## Rb2CeNdSe4 (P2/m, No. 10)
r2SCAN+rVV10 results
remark: 4f levels left out
theoretical energy band gap: 0.9 eV